DFT results

RuRhTe$_4$ (P2$_1$/c, monoclinic) by DFT-PBEsol → electronic DOS in a window of about ±0.4 eV centered on the Fermi energy 0.509 states/eV per atom, arithmetic mean of the Voigt and Reuss shear moduli 70.04 GPa, Hill-averaged Young's modulus 176.1 GPa, Voigt-Reuss-Hill Poisson ratio ν$_{VRH}$ 0.257, longitudinal acoustic velocity (polycrystalline average) 4.864 km s⁻¹, speed of sound (shear waves, polycrystal) 2.782 km s⁻¹
SrAg$_3$Ga$_2$ (P6/mmm, hexagonal), point defect Sn$_\text{Ga}$, 1 out of 12 by DFT-HSE06 → electronic DOS in a window of about ±0.4 eV centered on the Fermi energy 0.390 states/eV per atom
famatinite Cu$_3$SbS$_4$ (I-42m, tetragonal), point defect P$_\text{Sb}$, 1 out of 4 by DFT-PBEsol → electronic DOS in a window of about ±0.4 eV centered on the Fermi energy 0.265 states/eV per atom
Sc2Rh5B2Si (P4/mbm), Ga substituting for B, 1 in 8 by DFT-PBEsol → electronic DOS in a window of about ±0.4 eV centered on the Fermi energy 0.284 states/eV per atom
Zr$_2$Pd$_9$Al (P4/mmm, tetragonal) by DFT-PBEsol → electronic DOS in a window of about ±0.4 eV centered on the Fermi energy 0.380 states/eV per atom
Hf$_3$Co$_8$Cu (R3m, rhombohedral), neutral point defect V$_\text{Co}$ (site 2 of 4), 36 atoms per supercell by DFT-r2SCAN → electronic DOS in a window of about ±0.4 eV centered on the Fermi energy 0.834 states/eV per atom, spin polarization near E$_F$ -46.36 %, net spin magnetic moment per cell 27.55 μB, maximum atom-resolved spin moment 1.627 μB
Hf$_3$ZrC$_2$Sn$_2$ (P3m1, trigonal), neutral point defect V$_\text{C}$ (next to 6 Hf), 32 atoms per supercell by optPBE-vdW → electronic DOS in a window of about ±0.4 eV centered on the Fermi energy 0.444 states/eV per atom
Ba$_3$CaIr$_2$O$_9$ (P-3m1, trigonal), point defect N$_\text{O}$ (next to 2 Ir), x_N = 11.1% by r²SCAN+D3(BJ) → electronic DOS in a window of about ±0.4 eV centered on the Fermi energy 0.209 states/eV per atom, spin polarization near E$_F$ -32.65 %, net spin magnetic moment per cell 0.998 μB, maximum atom-resolved spin moment 0.209 μB
CoAlSi (P2$_1$/m, monoclinic) by DFT-r2SCAN (remark: doubtful: the average over energy may be far from the value at the Fermi level itself, and can even change the other way) → electronic DOS in a window of about ±0.4 eV centered on the Fermi energy 0.424 states/eV per atom
TaWMo$_2$N$_4$ (C2, monoclinic), neutral point defect V$_\text{Mo}$ (site 1 of 2), 24 atoms per supercell by DFT-PBEsol → electronic DOS in a window of about ±0.4 eV centered on the Fermi energy 0.338 states/eV per atom
PtTeSe$_4$ (C2/m, monoclinic) by N12 → electronic DOS in a window of about ±0.4 eV centered on the Fermi energy 0.387 states/eV per atom
Ti6CoNi5 (C2/m) by DFT-r2SCAN → electronic DOS in a window of about ±0.4 eV centered on the Fermi energy 0.834 states/eV per atom
MgHfPd2 (P63/mmc) by DFT-r2SCAN → electronic DOS in a window of about ±0.4 eV centered on the Fermi energy 0.563 states/eV per atom
LaY$_2$Ag$_3$ (P4/mmm, tetragonal) by DFT-r2SCAN → electronic DOS in a window of about ±0.4 eV centered on the Fermi energy 0.802 states/eV per atom
La$_8$SbAs$_4$S$_3$ (R-3m, rhombohedral) by DFT-r2SCAN → electronic DOS in a window of about ±0.4 eV centered on the Fermi energy 0.349 states/eV per atom, arithmetic mean of the Voigt and Reuss shear moduli 42.20 GPa, Hill-averaged Young's modulus 105.7 GPa, elastic stiffness constant C$_{11}$ 125.2 GPa, elastic stiffness constant C$_{12}$ 37.82 GPa, elastic stiffness constant C$_{13}$ 51.20 GPa
V$_9$Mo$_2$ (C2/m, monoclinic), point defect Zr$_\text{V}$ (site 3 of 5), x_Zr = 11.1% by HISS (remark: doubtful: it relaxed to a cell whose proportions differ from the given one's by over 8%) → electronic DOS in a window of about ±0.4 eV centered on the Fermi energy 0.772 states/eV per atom
La4GeBiTe2 (P2/m), Sb substituting for Bi, 1 in 4 by HISS → electronic DOS in a window of about ±0.4 eV centered on the Fermi energy 0.268 states/eV per atom
Ti5Sn3 (P63/mcm), La substituting for Ti (15-fold site), 1 in 20 by DFT-PBEsol → electronic DOS in a window of about ±0.4 eV centered on the Fermi energy 0.922 states/eV per atom
SrIr$_2$As$_2$ (I4/mmm, tetragonal), point defect Sn$_\text{As}$, 1 out of 10 by r²SCAN+D3(BJ)-ATM → electronic DOS in a window of about ±0.4 eV centered on the Fermi energy 0.380 states/eV per atom
famatinite-type Cu$_3$SbSe$_4$, point defect Mg$_\text{Sb}$, 1 out of 4 by DFT-PBEsol → electronic DOS in a window of about ±0.4 eV centered on the Fermi energy 0.476 states/eV per atom
Ti$_2$CO (P4/mmm, tetragonal) by LAK → electronic DOS in a window of about ±0.4 eV centered on the Fermi energy 0.459 states/eV per atom, alloy formation enthalpy from the Fm-3m parent compounds TiC and TiO -137.4 meV per atom
BaLiCdGa2 (C2) by DFT-HSE06 → electronic DOS in a window of about ±0.4 eV centered on the Fermi energy 0.494 states/eV per atom
In$_2$AlN$_2$As (P3m1, trigonal), point defect Si$_\text{As}$, 1 out of 4 by DFT-r2SCAN → electronic DOS in a window of about ±0.4 eV centered on the Fermi energy 0.110 states/eV per atom
MgRh$_6$SiAs$_3$ (P-6m2, hexagonal), point defect Cd$_\text{Mg}$, x_Cd = 16.7% by r²SCAN+SOC → electronic DOS in a window of about ±0.4 eV centered on the Fermi energy 0.436 states/eV per atom
TaNb$_3$V$_2$C$_3$ (P3m1, trigonal), neutral point defect v$_\text{Ta}$, 36 atoms per supercell by DFT-r2SCAN → electronic DOS in a window of about ±0.4 eV centered on the Fermi energy 0.536 states/eV per atom
In$_5$AlN$_3$As$_3$ (Cm, monoclinic) by r²SCAN+SOC → electronic DOS in a window of about ±0.4 eV centered on the Fermi energy 0.049 states/eV per atom
Ti2V2GeSi (P4mm), Mo substituting for V, 1 in 8 by r²SCAN+SOC → electronic DOS in a window of about ±0.4 eV centered on the Fermi energy 0.535 states/eV per atom
TaNb$_3$Mo$_4$ (Pmmm, orthorhombic) by r²SCAN+SOC → electronic DOS in a window of about ±0.4 eV centered on the Fermi energy 0.690 states/eV per atom
Sn$_2$Ge$_2$Si$_3$C (Pm, monoclinic) by WC → electronic DOS in a window of about ±0.4 eV centered on the Fermi energy 0.123 states/eV per atom
AuSn$_2$Sb (R-3m, rhombohedral), neutral point defect Sb$_\text{Au}$, 28 atoms per supercell by DFT-HSE06 → electronic DOS in a window of about ±0.4 eV centered on the Fermi energy 0.385 states/eV per atom
SrLa$_3$Pd$_4$As$_4$ (C2/m, monoclinic) by vdW-DF → electronic DOS in a window of about ±0.4 eV centered on the Fermi energy 0.260 states/eV per atom
Mg$_5$Ag$_5$Zn$_2$ (C2/m, monoclinic), neutral point defect V$_\text{Ag}$ (13-fold site), 36 atoms per supercell by DFT-r2SCAN → electronic DOS in a window of about ±0.4 eV centered on the Fermi energy 0.290 states/eV per atom